InAlP2 in P-4m2, Co on Al's site
functional: r²SCAN
number of unpaired spins in charge state +1: 1
number of unpaired spins in charge state -1: 3
number of unpaired spins in charge state -2: 2
Co local moment for q = +1 (PAW sphere): 0.98 μB
Co local moment for q = -1 (PAW sphere): 2.24 μB
Co local moment for q = -2 (PAW sphere): 1.72 μB

orthorhombic yttrium(III) fluoride in Pnma, No. 62, H substitutional on F (H_{F}), 8d site, nearest neighbors 3 Y + 8 F, mean bond length 2.55 Å
functional: r²SCAN
number of unpaired spins in charge state +2: 0.0
number of unpaired spins in charge state 0: 0.0
number of unpaired spins in charge state -1: 1
number of unpaired spins in charge state -2: 0.0
number of unpaired spins in charge state -3: 1
number of unpaired spins in charge state -4: 0.0

ordered In0.75Al0.25As in P-43m, No. 215, interstitial Pt atom (Pt_{i}), alloy with an ordered atomic arrangement
functional: r²SCAN+rVV10
remark: the spin is unsure; a lower state may be missing
number of unpaired spins in charge state +1: 1
number of unpaired spins in charge state 0: 0.0
Pt local moment for q = +1 (PAW sphere): 0.21 μB

wurtzite CdSe in P63mc, Ir on Cd's site
functional: r²SCAN+rVV10
remark: the spin is unsure
number of unpaired spins in charge state +2: 1
number of unpaired spins in charge state 0: 3
Ir local moment for q = +2 (PAW sphere): 0.51 μB
Ir local moment for q = 0 (PAW sphere): 1.77 μB

ordered Ge0.25Si0.75 in P-4m2, No. 115, Ni substitutional on Ge (Ni_{Ge}), alloy with an ordered atomic arrangement
functional: r²SCAN
number of unpaired spins in charge state +1: 1
Ni local moment for q = +1 (PAW sphere): 0.27 μB

Ga7AlAs8 in F-43m, Re on Ga's site, an ordered alloy, on the 4a site with 4 As neighbours at a mean 2.46 Å
functional: r²SCAN
remark: the spin is unsure
number of unpaired spins in charge state +2: 2
number of unpaired spins in charge state +1: 1
number of unpaired spins in charge state 0: 0.0
Re local moment for q = +2 (PAW sphere): 1.36 μB
Re local moment for q = +1 (PAW sphere): 0.72 μB

2H-MoSe2 in P63/mmc, Bi on Mo's site
functional: r²SCAN+rVV10
remark: the spin is unsure
number of unpaired spins in charge state +1: 2
number of unpaired spins in charge state -2: 1
Bi local moment for q = +1 (PAW sphere): 0.01 μB
Bi local moment for q = -2 (PAW sphere): 0.01 μB

ordered AlSb0.125As0.875 in F-43m, No. 216, interstitial Mo atom (Mo_{i}), alloy with an ordered atomic arrangement
functional: r²SCAN
remark: the spin is unsure; a lower state may be missing
number of unpaired spins in charge state +2: 2
number of unpaired spins in charge state +1: 1
number of unpaired spins in charge state 0: 0.0
Mo local moment for q = +2 (PAW sphere): 1.41 μB
Mo local moment for q = +1 (PAW sphere): 0.70 μB